Simulation summary

Formula  Case  Method  Remark  G(top) − G(bottom) at 25 °C for the two points that set the ωB97M-V barrier [kJ/mol]
Ge–Si bond cleavage in Ge(SiH3)(OH)2-SiH3 (a cluster model of SiGe) by HF in aqueous solution  4 further explicit waters, etchant at 1 mol/L, direct path with no adduct  B3LYP-D4/C-PCM  this method missed its lab check; ωB97M-V's barriers for Ge and SiGe are far above those from measured etch rates  152.4
combined attack of H3PO4 and H3O⁺ on a Si(OSiH3)(OH)2-OH cluster representing SiO2 with Si–O bond rupture in aqueous medium  3 further explicit waters, etchant at 1 mol/L, its parts already together, associative path  B3LYP-D4/C-PCM  this method missed its lab check  67.8
Al–N bond cleavage in AlCl2(H2O)-NHAl(OH)2(H2O) (a cluster model of AlN) by HF in aqueous solution  3 further explicit waters, etchant at 1 mol/L, a path on which the metal first binds the new group  B3LYP-D4/C-PCM  this method missed its lab check; the metal has fewer neighbors than in many solids, so may react far more easily than its film; the metal may hold too few waters; ωB97M-V's barriers on metals are below measured ones; forms with a further bridge, which can be much lower, were left out  35.9
reaction in water in which H2SO5 oxidizes the Si–C bond of Si(OH)F2-CH3 (a molecular model of an organosilicate low-k material)  3 further explicit waters, etchant at 1 mol/L, its parts already together, multistep oxidation  B3LYP-D4/C-PCM  this method missed its lab check; B3LYP-D4 and ωB97M-V disagree, so the saddle may be misplaced  116.1
aqueous cleavage of the Si-O bond of Si(OH)3-OH by OH⁻ with N(CH3)4⁺  3 further explicit waters, etchant at 1 mol/L, its parts already together, associative path  B3LYP-D4/C-PCM  this method missed its lab check  66.2
the aqueous cleavage of the Ge-O bond of Ge(OH)F2-OSiH3 (a cluster model of SiGe's oxide) by HF2⁻  3 further explicit waters, etchant at 1 mol/L, associative path  B3LYP-D4/C-PCM  this method missed its lab check  43.8
F⁻-induced Si–O bond scission in Si(CH3)(OH)2–OSiH3 (low-k SiCOH cluster model) in aqueous solution  1 further explicit water, etchant at 1 mol/L, associative path  B3LYP-D4/C-PCM  this method missed its lab check; with so few waters the barrier may be far off  59.8
H3PO4-mediated Si–N bond cleavage in the SiF3-NHSiH3 cluster model of SiN_x in water  no further explicit waters, etchant at 1 mol/L, associative path  B3LYP-D4/C-PCM  this method missed its lab check; ωB97M-V's Si-N barriers are far below those from measured etch rates  39.4
the aqueous cleavage of the Al-N bond of AlF2(H2O)-NHAl(OH)2(H2O) (a cluster model of AlN) by HCl  3 further explicit waters, etchant at 1 mol/L, its parts already together, a path on which the metal first binds the new group  B3LYP-D4/C-PCM  this method missed its lab check; the metal has fewer neighbors than in many solids, so may react far more easily than its film; the metal may hold too few waters; ωB97M-V's barriers on metals are below measured ones; forms with a further bridge, which can be much lower, were left out  56.8
the aqueous cleavage of the Si-Si bond of SiH(OSiH3)(SiH3)-SiH3 (a cluster model of silicon's native oxide) by water (helped by H3PO4)  3 further explicit waters, etchant at 1 mol/L, associative path  B3LYP-D4/C-PCM  this method missed its lab check  136.6
OH⁻ attack on the Si-Si bond of SiF3-SiH2PH2 in water (cluster model of P-doped silicon)  3 further explicit waters, etchant at 1 mol/L, associative path  B3LYP-D4/C-PCM  this method missed its lab check  82.2
the aqueous cleavage of the Hf-N bond of HfF3-NH2 (a cluster model of the oxidised surface of a nitride of Hf) by HF2⁻  3 further explicit waters, etchant at 1 mol/L, a path on which the metal first binds the new group  B3LYP-D4/C-PCM  this method missed its lab check; the metal has fewer neighbors than in many solids, so may react far more easily than its film; the metal may hold too few waters; ωB97M-V's barriers on metals are below measured ones  51.3
the aqueous oxidation of the Ge-Ge bond of Ge(GeH3)(OH)2-GeH3 (a cluster model of germanium) by H2SO5  3 further explicit waters, etchant at 1 mol/L, its parts already together, multistep oxidation  B3LYP-D4/C-PCM  this method missed its lab check; ωB97M-V's barriers for Ge and SiGe are far above those from measured etch rates  85.8
the aqueous cleavage of the Si-Si bond of Si(OH)F-Si on an edge of a ten-atom cage cut from silicon and capped with H, as on a (100) face (a cluster model of silicon) by F⁻ with NH4⁺  3 further explicit waters, etchant at 1 mol/L, its parts already together, associative path  B3LYP-D4/C-PCM  this method missed its lab check  33.5
the aqueous cleavage of the Si-Si bond of SiH-Si at a corner of a ten-atom cage cut from silicon and capped with H, as on a (111) face (a cluster model of silicon) by F⁻ with NH4⁺  3 further explicit waters, etchant at 1 mol/L, its parts already together, direct path with no adduct  B3LYP-D4/C-PCM  this method missed its lab check; rough, as its top isn't a saddle; B3LYP-D4 and ωB97M-V disagree, so the saddle may be misplaced  141.3
the aqueous cleavage of the Si-O bond of SiF3-OTi(OH)3 (a cluster model of a silicate of Ti) by acid hydrolysis with H3O⁺  3 further explicit waters, etchant at 1 mol/L, associative path  B3LYP-D4/C-PCM  this method missed its lab check; the metal has fewer neighbors than in many solids, so may react far more easily than its film; the metal may hold too few waters; forms with a further bridge, which can be much lower, were left out  41.1
Si-N bond breaking by H2O, with assistance from H3PO4, in the water-solvated Si(OH)3-N(CH3)2 cluster model of SiCN  3 further explicit waters, etchant at 1 mol/L, associative path  B3LYP-D4/C-PCM  this method missed its lab check; ωB97M-V's Si-N barriers are far below those from measured etch rates  32.3
the aqueous cleavage of the Ti-N bond of Ti(OH)3-NHTi(OH)3 (a cluster model of the oxidised surface of a nitride of Ti) by H2SO4  3 further explicit waters, etchant at 1 mol/L, its parts already together, a path on which the metal first binds the new group  B3LYP-D4/C-PCM  this method missed its lab check; the metal has fewer neighbors than in many solids, so may react far more easily than its film; the metal may hold too few waters; ωB97M-V's barriers on metals are below measured ones; forms with a further bridge, which can be much lower, were left out  36.6
water attack on cluster-modeled SiGe (Ge(OH)F2-SiH3) with Ge-Si bond rupture in aqueous solution  3 further explicit waters, in pure water, associative path  B3LYP-D4/C-PCM  this method missed its lab check; ωB97M-V's barriers for Ge and SiGe are far above those from measured etch rates  201.7
the aqueous cleavage of the Si-O bond of Si(C(CH3)3)(CH3)2-OSiH3 (a cluster model of a silylated oxide or low-k film) by H3PO4  3 further explicit waters, etchant at 1 mol/L, direct path with no adduct  B3LYP-D4/C-PCM  this method missed its lab check  136.0
aqueous-phase Ti–N bond scission by Cl⁻ in the model cluster Ti(OH)3-NHTi(OH)3 for the oxidised surface of titanium nitride  3 further explicit waters, etchant at 1 mol/L, a path on which the metal first binds the new group  B3LYP-D4/C-PCM  this method missed its lab check; the metal has fewer neighbors than in many solids, so may react far more easily than its film; the metal may hold too few waters; ωB97M-V's barriers on metals are below measured ones; forms with a further bridge, which can be much lower, were left out  23.5
reaction of GeH3-H with aqueous H3O⁺ that breaks the Ge-H bond by acid hydrolysis  3 further explicit waters, etchant at 1 mol/L, direct path with no adduct  B3LYP-D4/C-PCM  this method missed its lab check; ωB97M-V's barriers for Ge and SiGe are far above those from measured etch rates  144.0
F⁻-mediated splitting of Zr(OH)3-OZr(OH)3 (ZrO2 model cluster) at its Zr–O bond under aqueous conditions  no further explicit waters, etchant at 1 mol/L, a path on which the metal first binds the new group  B3LYP-D4/C-PCM  this method missed its lab check; the metal has fewer neighbors than in many solids, so may react far more easily than its film; the metal may hold too few waters; with so few waters the barrier may be far off; ωB97M-V's barriers on metals are below measured ones; forms with a further bridge, which can be much lower, were left out  88.7
the aqueous cleavage of the In-O bond of InCl2(H2O)-OIn(OH)2(H2O) (a cluster model of In2O3) by H3PO4  3 further explicit waters, etchant at 1 mol/L, a path on which the metal first binds the new group  B3LYP-D4/C-PCM  this method missed its lab check; the metal has fewer neighbors than in many solids, so may react far more easily than its film; the metal may hold too few waters; ωB97M-V's barriers on metals are below measured ones; forms with a further bridge, which can be much lower, were left out  25.1
aqueous cleavage of the Ge-Si bond of Ge(OH)2-Si on an edge of a ten-atom cage cut from silicon and capped with H, as on a (100) face, with Si elsewhere (a cluster model of SiGe) by OH⁻  3 further explicit waters, etchant at 1 mol/L, associative path  B3LYP-D4/C-PCM  this method missed its lab check; ωB97M-V's barriers for Ge and SiGe are far above those from measured etch rates  78.2
aqueous-phase, H3PO4-facilitated hydrolysis of the B-N linkage in the B(NH2)2-NHB(NH2)2 cluster model of boron nitride  3 further explicit waters, etchant at 1 mol/L, associative path  B3LYP-D4/C-PCM  this method missed its lab check; probably overstates the barrier, as another protonated group would leave first  67.6
the aqueous cleavage of the Si-O bond of Si(C(CH3)3)(CH3)2-OSiH3 (a cluster model of a silylated oxide or low-k film) by acid hydrolysis with H3O⁺  3 further explicit waters, etchant at 1 mol/L, direct path with no adduct  B3LYP-D4/C-PCM  this method missed its lab check; probably too high, as the hydronium must stay beside the bond  124.7
the aqueous cleavage of the Si-N bond of Si(NH2)2(OH)-NHSiH3 (a cluster model of silicon nitride) by HF  6 further explicit waters, etchant at 1 mol/L, associative path  B3LYP-D4/C-PCM  this method missed its lab check; probably overstates the barrier, as another protonated group would leave first; ωB97M-V's Si-N barriers are far below those from measured etch rates  28.5
aqueous cleavage of the Si-B bond of SiF3-BH3⁻ (a cluster model of boron-doped silicon) by water  3 further explicit waters, in pure water, associative path  B3LYP-D4/C-PCM  this method missed its lab check  131.4
aqueous cleavage of the Si-O bond of Si(C(CH3)3)(CH3)2-OSiH3 (a cluster model of a silylated oxide or low-k film) by water (helped by H3PO4)  3 further explicit waters, etchant at 1 mol/L, direct path with no adduct  B3LYP-D4/C-PCM  this method missed its lab check  130.4
Si–O bond cleavage in Si(OH)2F-OSi(OH)3 (a cluster model of SiO2) by HF in aqueous solution  1 further explicit water, etchant at 1 mol/L, associative path  B3LYP-D4/C-PCM  this method missed its lab check  65.1
Sn–O bond cleavage in Sn(CH3)2(OH)-OSn(OH)2CH3 (tin-oxo photoresist cluster model) by HF in aqueous solution  3 further explicit waters, etchant at 1 mol/L, a path on which the metal first binds the new group  B3LYP-D4/C-PCM  this method missed its lab check; the metal has fewer neighbors than in many solids, so may react far more easily than its film; the metal may hold too few waters; ωB97M-V's barriers on metals are below measured ones; forms with a further bridge, which can be much lower, were left out  24.5